DFT results

When a (10-11) film of Pt₂B (thickness: approx. 10 Å) is calculated with MS1, the work function φ is 5.15 eV.
When the (100) surface of TiCoPtGa (I-4m2) (7.7 Å film) is calculated with hybrid DFT (HSE06), the work function φ is 4.22 eV.
We ran DFT-PBEsol on LaPdSb₂ (100) (P4/nmm) (4.5 Å thick film) and found that its work function φ is 4.07 eV.
When tetragonal yttrium dicarbide (001) (I4/mmm) (6.1 Å thick film) is calculated with DFT-PBEsol, the work function φ is 4.45 eV.
When CoIn₈ (101̄0) (P6̄2m) (13.5 Å thick film) is calculated with DFT (LDA), the work function φ is 4.09 eV.
When Ti₂Nb₃N₅ (100) (C2/m) (10.2 Å thick film) is calculated with mBEEF, the work function φ is 3.24 eV.
We ran DFT (r2SCAN) on a (11-20) film of TiAgIn (ca. 9 Å thick, outermost silver exchanged for mercury) and found that its work function φ is 4.38 eV.
We ran DFT-PBEsol on V₂HfMoO₈ (100) (Cmm2) (9.8 Å thick film) and found that its work function φ is 4.97 eV.
When a sheet of Ag₂TcBr₆ (R3̄) (2 ML) is calculated with optB88-vdW, the work function φ is 5.88 eV.
We ran DFT-PBEsol on Ti₂Ru (010) (Cmcm) (13.2 Å thick film) and found that its work function φ is 4.49 eV.
We ran optB88-vdW on TiNbMo (112̄0) (P3m1) (4.5 Å thick film) and found that its work function φ is 4.08 eV.
We ran hybrid DFT (HSE06) on the (11-20) surface of BaSrPtGe (R3m) (4.4 Å film) and found that its work function φ is 2.75 eV.
When a (001) film of NbNi₂ (thickness t ≈ 11 Å (ordered-cell indices), W substitution at the outermost Nb sites) is calculated with hybrid DFT (HSE06), the work function φ is 5.02 eV.
We ran DFT-PBEsol on the (010) facet of cobalt arsenide sulfide (CoAsS) (Pmn2₁) (13.6 Å thick film) and found that its work function φ is 4.63 eV.
When TiV₆Mo₅ (010) (Cmmm) (19.4 Å thick film) is calculated with hybrid DFT (HSE06), the work function φ is 4.80 eV.
We ran r2SCAN+SOC on the (11-20) surface of TiMoC (R3m) (7.5 Å film) and found that its work function φ is 3.32 eV.